DFT results

NaSnF2Br (P21/m) / rSCAN (remark: doubtful: it includes the strain energy of another functional's geometry) / formation energy -2.2 eV per atom
ZrTaIr2 (P4/mmm, No. 123) / optB88-vdW (remark: doubtful: it includes the strain energy of another functional's geometry) / formation energy -0.7 eV per atom
Na2TcI6 (R-3, No. 148), 2D sheet, 1 layer thick / r2SCAN+rVV10 / formation energy -0.8 eV per atom
Ti4N3 (I4/mmm, No. 139) / r2SCAN+rVV10 / formation energy -1.8 eV per atom
Sc5ZrAu4 (P4/mmm, No. 123) / DFT-PBEsol / formation energy -0.7 eV per atom
Sn4Cd2Te5S (Cmmm, No. 65) / DFT-HSE06 / formation energy -0.3 eV per atom
Zr3TaSe7Te (Cm, No. 8) / rVV10 / formation energy -1.1 eV per atom
Sr2AgSbO6 (I4/m, No. 87) / MACE-MPA-0 (machine-learned potential) / formation energy -1.9 eV per atom